First-principles data

Q: What does r2SCAN+rVV10 give for an F atom (in C4F5; bonded to C; F-C 1.35 Å) of reacted hexafluorobutadiene (split into C4F5 (on Si) and F (on Si)) on silicon (100) surface in the 2×1 reconstruction with one fluorine atom bonded to each dimer atom (coverage = 0.85/nm2) (remark: other products may be lower)?
A: The height above the adsorbate-free surface's top heavy atom is 0.9 Å.

Q: What does r2SCAN give for an O atom (bonded to 3 Ga; 3.17 Å from the defect) at an O vacancy (charge 0; the missing O was bonded to 2 Ga; nearest metals Ga at 1.4 Å, Ga at 1.6 Å, Ga at 2.7 Å, Ga at 3.6 Å and Ga at 3.6 Å) in amorphous form of Ga₂O₃ (remark: not checked against measurements; a learned potential made the glass; with the core hole its sign may differ)?
A: The initial-state O 1s binding-energy shift (relative to its element's mean in the defect-free film) is -0.06 eV and the initial-state O 1s binding-energy shift (relative to the same atom without the defect) is -0.10 eV.

Q: What does rev-vdW-DF2 give for O in a subsurface interstitial site of stepped Rh(211) (7 O adatoms per cell (9.9 nm⁻²), the most weakly bound one moved to its preferred subsurface site no deeper than 2.15 Å while the rest remain adsorbed) (remark: metastable, as a structure with another adatom moved lies lower)?
A: The height of O above the clean surface's top atoms is -1.09 Å, the distance from O to the nearest Rh is 1.96 Å, the distance from O to the nearest other O of the layer is 2.74 Å and the Bader charge of O is -0.83 e.

Task: estimate the r2SCAN+rVV10 result for Re 6-mer on monolayer hexagonal BN (most stable horizontal arrangement) (remark: the flat form isn't level).
Answer: shortest Re-Re distance within the cluster 2.21 Å, shortest distance to a surface N atom 2.17 Å, net Bader charge on the cluster 0.56 e, net Hirshfeld spin moment on the cluster 1.8 μB and adhesion energy against the free cluster frozen in this shape (positive if bound) 1.86 eV

Q: What does PBEsol on HSE06 geometries give for a substitutional Tc impurity at the Ti site (Tc_Ti) in rutile titanium dioxide (charge -1, spin 1, about D2h symmetry, nucleus: Ti with 6 O at 1.92 to 1.98 Å, 3.6 Å from the atom with the most spin, mean of 4 alike)?
A: The net spin on the atom (in its Voronoi cell) is 0.012 electrons.

Q: What does TASK on r2SCAN geometries give for silicon-doped InAlP₂ (P-4m2) with [Si_In] = 1.4×10²¹ cm⁻³ (12.5% of that sublattice) (long-range-ordered alloy, regularly spaced neutral dopants, constrained to the pristine r2SCAN cell, no SO coupling) (remark: not checked against measurements; the sampled k-points may miss some valleys)?
A: The Fermi level above the conduction band edge (undoped host with as many electrons in jellium) is 0.306 eV.

Q: What does HSE06 give for a substitutional Ag impurity at the Si site (Ag_Si) in zincblende Si₀.₅Ge₀.₅ (an ordered alloy, charge -2, spin 1/2, about C1 symmetry, nucleus: Si with 4 Ge at 2.40 Å, 6.04 Å from the atom with the most spin)?
A: The net spin on the atom (in its Voronoi cell) is 0.017 electrons, the net s spin on the atom (in its PAW sphere) is 0.002 electrons and the net p spin on the atom (in its PAW sphere) is 0.007 electrons.

Task: estimate the PBEsol ΔSCF on r2SCAN+rVV10 geometries result for a C atom (in C3CoNO4; bonded to O, and to O and Ir of the surface) of reacted Co(CO)3(NO) (split into C2CoNO3 (on Ir) and CO (on Ir and O)) on Ir(111), with a quarter layer of O in fcc hollows (2×2) (coverage 0.98 per nm²) (remark: not checked against measurements; other products may be lower).
Answer: core-level C 1s binding-energy shift (relative to C bonded to O and Co in gaseous Co(CO)3(NO), after adding the adsorbate-free surface's work function) -1.51 eV

Q: What does r2SCAN give for a Zn atom (bonded to 4 O; 3.80 Å from the defect) at an O vacancy holding one H (charge +1; as H on metal; the missing O was bonded to 3 In and 1 Ga; nearest metals Ga at 1.8 Å, In at 2.2 Å, In at 2.5 Å, In at 2.8 Å and In at 3.6 Å) in amorphous In-Ga-Zn oxide (In:Ga:Zn = 10:1:1) (remark: such values missed their lab check; a learned potential made the glass; the structure isn't a minimum in HSE06)?
A: The quadrupole coupling C_Q of ⁶⁷Zn is 26.8 MHz and the field-gradient asymmetry η is 0.71.

Task: estimate the RPBE at r2SCAN's lattice result for a Mg–S defect pair (Mg_Hf–S_O) in monoclinic hafnium oxide (charge state +2, 3-fold coordinated O site, C1 symmetry).
Answer: mean distance from S to 2 O neighbours (for the defect's S) 1.608 Å

Q: What does r2SCAN give for an In atom dissolved interstitially in amorphous In₂O₃ (for q = +3, averaged over cells with only the lowest-energy site of each counted) (remark: this method missed its lab check; a learned potential made the glass)?
A: The distance from In to its nearest atom is 2.04 Å.

Task: estimate the r2SCAN result for wurtzite ZnO doped with 8.33% Cd on the cation sites (film orientation (0001), +3% biaxial strain, Zn₄₄Cd₄O₄₈ simulation cell, one quasi-random structure) (remark: not checked against measurements).
Answer: electromechanical coupling kt² 18.7 %

Q: What does HSE06 on r2SCAN geometries give for the F-43m phase of ZnTe with In-for-Zn substitution at 6.25% of the Zn positions (doping level 1.1×10²¹ cm⁻³) (neutral dopants in a periodic supercell, lattice constants fixed at the undoped r2SCAN+rVV10 values, without SOC) (remark: not checked against measurements; unreliable, as the coarse k-mesh may polarize the carriers falsely; its carriers are neither clearly free nor bound)?
A: The magnetic moment per dopant is 1 μB, the magnetic moment on In is 0.28 μB and the magnetic moment on In's neighbors is 0.42 μB.

Task: estimate the HSE06 result for interstitial H near the interface of pseudomorphic In0.5Ga0.5P on GaAs(001) (7.1 Å into the GaAs from interface 1, bonded to 1 As + 1 Ga at charge +1, bonded to 1 Ga at charge -1) (remark: one site in one model; a metastable level; this method missed its lab check).
Answer: transition level above valence band of In0.5Ga0.5P (0/-1) 0.73 eV and transition level below conduction band of In0.5Ga0.5P (0/-1) 1.03 eV

Q: What does r2SCAN give for a regular silicon–nitrogen bond near the interface of Si₃N₄ on the polar faces of Al₀.₂₅Ga₀.₇₅N (1.1 Å into the amorphous Si3N4 from interface 2, the N face, (000-1), of Al0.25Ga0.75N against Si3N4, total charge 0, reaction: among the atoms of Si-N + a free H atom, a step that forms N-H) (remark: one path at one site in one model; a more direct path may be much lower; an end point may not be fully relaxed; the start is hardly a minimum; more than one step, with one saddle converged; the path dips below its end; only H's modes are counted; not checked against measurements)?
A: The zero-point correction to the forward barrier (with hydrogen) is -0.027 eV, the zero-point correction to the forward barrier (with deuterium) is -0.019 eV, the zero-point correction to the reverse barrier (with hydrogen) is -0.240 eV, the zero-point correction to the reverse barrier (with deuterium) is -0.169 eV, the zero-point correction to the reaction energy (with hydrogen) is 0.212 eV and the zero-point correction to the reaction energy (with deuterium) is 0.150 eV.

Task: estimate the HSE06 on r2SCAN geometries result for an O atom (bonded to 4 In at 2.10 to 2.38 Å) in a-InGaO (In:Ga = 2:1) (pristine, quenched model 7) (remark: such values missed their lab check; a learned potential made the glass).
Answer: quadrupole coupling C_Q of ¹⁷O -3.18 MHz

Q: What does HSE06 give for Zn_Hf near the a-HfO₂/a-InGaZnO₄ interface (a-HfO₂, 2.6 Å from interface 2, 6-fold O-coordinated site, EF = VBM of a-InGaZnO₄, μ referenced to hcp Zn and hcp Hf) (remark: one site in one model; includes a wider rearrangement of the stack; a hybrid's energy for a metal is a doubtful reference; not checked against measurements)?
A: The formation energy (charge 0) is 8.96 eV.

Q: What does r2SCAN give for Zn₂SnO₄ (P₄₁₂₂) with 12.5% of the Sn sites occupied by Zr (1.5×10²¹ cm⁻³) (periodic neutral impurities, r2SCAN lattice of the undoped host, spin-orbit coupling neglected) (remark: the same calculation in HSE06 missed its lab check)?
A: The calculated change in the band gap on doping (between the host-like band edges) is 0.182 eV.

Q: What does transition-state theory on rev-vdW-DF2//r2SCAN+rVV10 give for the etch step (*C)3Si(OH) + H2O(g) → (*C)2Si(OH)2 + *CH (H2O breaking the Si-C back bond) on H/4H-SiC(0001) at a coverage of one H on every surface Si site (in-plane cell area of 0.98 nm²) (remark: r2SCAN+rVV10 missed its lab check on barriers; on the hexagonally stacked one of this polytype's two terraces)?
A: The log10 of the rate of crossing the barrier in s⁻¹ (from the gas at 1 Torr, per free site, 25 °C) is -43.5, the log10 of the rate of crossing the barrier in s⁻¹ (from the gas at 1 Torr, per free site, 250 °C) is -24.2, the log10 of the rate of crossing the barrier in s⁻¹ (from the gas at 1 Torr, per free site, 600 °C) is -13.9, the log10 of the rate constant of crossing the barrier in s⁻¹ (from the adsorbed state, 25 °C) is -39.7, the log10 of the rate constant of crossing the barrier in s⁻¹ (from the adsorbed state, 250 °C) is -18.3 and the log10 of the rate constant of crossing the barrier in s⁻¹ (from the adsorbed state, 600 °C) is -7.0.

Task: estimate the r2SCAN result for Ag diffusing by the vacancy mechanism in hafnium diboride [P6/mmm] (replacing hafnium, with a hafnium-site vacancy as its partner).
Answer: Bader charge of Ag (in the lowest state) 0.25 e, magnetic moment of Ag (in the lowest state) 0 μB, relaxation volume (in the lowest state) -0.6 Å³, shortest Ag-B distance (in the lowest state) 2.33 Å and shortest Ag-Hf distance (in the lowest state) 2.92 Å

Q: What does RPBE on rescaled rev-vdW-DF2 geometries give for a layer of atomic H on the Si-terminated C49-TiSi2(021) surface (axes a < c < b, 9.8 H atoms/nm²) (remark: the same calculation in rev-vdW-DF2 missed its lab check on pure metals; the real surface would probably be partly covered by its own adatoms)?
A: The mean adsorption energy per H atom (H taken from gaseous ½ H2, negative if exothermic) is -0.11 eV.

Task: estimate the transition-state theory on r2SCAN+rVV10 result for the reaction Zn-O-H* + Zr(NMe2)4 → Zn-O-Zr(NMe2)3* + HNMe2 (next cycle's ligand exchange; following O-H* + ZnMe2 → O-ZnMe* + CH4 and then O-ZnMe* + H2O → O-Zn(OH)* + CH4; the grafted Zn is bonded to one O and one OH of the surface) on α-cristobalite SiO2(101) with 4.9 single silanols per nm² (1.63 nm² cell) (remark: this method missed its lab check on barriers; a barrierless path may exist; the products lie above the transition state).
Answer: log10 of the rate constant of crossing the barrier in s⁻¹ (from the adsorbed state, 100 °C) 9.8, log10 of the rate constant of crossing the barrier in s⁻¹ (from the adsorbed state, 200 °C) 10.4, log10 of the rate constant of crossing the barrier in s⁻¹ (from the adsorbed state, 300 °C) 10.8 and log10 of the rate constant of crossing the barrier in s⁻¹ (from the adsorbed state, 400 °C) 11.1

Task: estimate the optB88-vdW//rev-vdW-DF2 result for H elimination from adsorbed SiH₂Cl₂ to adsorbed SiHCl₂ on Si-terminated PtSi(011) (lattice axes b < a < c) carrying 6.3 Cl/nm² (A = 1.58 nm²) (remark: the same calculation in rev-vdW-DF2 missed its lab check on clean surfaces' barriers; the surface itself rearranges; it binds differently on the clean surface).
Answer: energy of the transition state less that on the clean surface, both relative to the gas 0.69 eV

Q: What does r2SCAN give for an O atom (bonded to 4 In; 2.58 Å from the defect) at interstitial H (charge +1; as a hydroxyl; nearest metals In at 2.5 Å, Ga at 2.5 Å, In at 2.6 Å, In at 2.7 Å and Zn at 2.8 Å) in amorphous In-Ga-Zn oxide (In:Ga:Zn = 3:1:2) (remark: not checked against measurements; a learned potential made the glass; without the cell's charged background, about 0.2 eV higher per unit of positive charge; with the core hole its sign may differ)?
A: The initial-state O 1s binding-energy shift (relative to its element's mean in the defect-free film) is -0.09 eV and the initial-state O 1s binding-energy shift (relative to the same atom without the defect) is -0.06 eV.

Q: What does r2SCAN give for Ir diffusing by the vacancy mechanism in ruthenium aluminide [Pm3̄m] (replacing ruthenium, with a ruthenium-site vacancy as its partner) (remark: not checked against measurements; activation energies built on it missed their lab check)?
A: The migration barrier (in all three dimensions) is 2.53 eV and the top of the highest hop in which the guest moves (above the lowest guest-vacancy pair) is 2.53 eV.

Task: estimate the r2SCAN with HSE06 band edges result for a substitutional Pt impurity at the Al site (Pt_Al) in B3 aluminum phosphide (remark: spin-orbit coupling matters here, and is left out; less sure for a partly filled d or f shell; a charge may not be stable).
Answer: transition level above valence band (+2/+1) 0.20 eV, transition level below conduction band (+2/+1) 2.08 eV, transition level above valence band (-1/-2) 2.21 eV and transition level below conduction band (-1/-2) 0.07 eV

Task: estimate the r2SCAN+rVV10 result for initially bare CoSi2(111), ending in a Si-Co-Si trilayer, after adsorbing 3.6 I per nm² (1.10 nm² cell).
Answer: mean Bader charge (added I bonded to 1 Co and 1 Si) -0.30 e, mean I-Co bond length (added I bonded to 1 Co and 1 Si) 2.635 Å and mean I-Si bond length (added I bonded to 1 Co and 1 Si) 2.655 Å

Q: What does HSE06 give for a Si atom (bonded to 1 F at 1.58 Å and 3 O at 1.61 Å; bonded to the added F; 5.7 Å into the amorphous SiO2 from the other interface) at a Si dangling bond (backed by three O) with added F (charge 0; 5.6 Å into the amorphous SiO2 from the interface) in a stack of SiO₂/Si(001) structure after nitridation (remark: one small model of the interface)?
A: The intrinsic-atomic-orbital (IAO) charge of Si (ground state) is 1.89 e.

Task: estimate the r2SCAN result for an In atom (bonded to 5 O at 2.08 to 2.16 Å) in amorphous In-Ga-Zn oxide (In:Ga:Zn = 2:3:1) (defect-free, quenched sample 7) (remark: such values missed their lab check, which had only other elements; a learned potential made the glass).
Answer: quadrupole coupling C_Q of ¹¹⁵In 294 MHz and field-gradient asymmetry η 0.25

Q: What does r2SCAN+rVV10 give for a gain peak (mostly the C-O stretch of CO bonded to Al) in the infrared difference spectrum (after less before, reacting groups only, field normal to the surface, 20 cm-1 line width) of the step Ru(dmbd)(CO)3 → Ru(dmbd)(CO)2* + CO* (dmbd = 2,3-dimethylbutadiene) on bare Al(111) surface (simulation cell of 1.1 nm²) (remark: such values missed their lab check in r2SCAN+rVV10; the product may have lower forms)?
A: The harmonic wavenumber is 1981 cm-1.

Task: estimate the ωB97M-V//ωB97X-D3(BJ) result for an intermediate complex in the ligand exchange RhF₆ + SiH₂I₂ → RhF₅I + SiH₂FI in the gas phase (quartet, whose only reacting bonds are the old Rh-F and the new Si-F) (remark: not checked against measurements).
Answer: enthalpy at 298 K relative to the separated reactants -344.7 kJ/mol

Task: estimate the r2SCAN+rVV10 result for rutile-type TiO₂ with 1 substitutional Sc on the Ti sublattice and 1 interstitial Li per 16-formula-unit cell (space group P1, fully optimized lattice, most stable atomic arrangement found) (remark: not checked against measurements; the rutile cell can't hold a distortion that may lower it).
Answer: share of O in the valence band edge 0.97, share of Ti in the conduction band edge 0.94 and share of O in the conduction band edge 0.05